Simulation summary

phonons alone in PBEsol, at 300 K predicts that Ca3Mg2 (R-3m) has a mean free path of electrons at 300 K of 7.0 nm.
phonons alone in PBEsol, at 300 K gives LaPtGe (I41md) a mean free path of electrons at 300 K of 2.0 nm.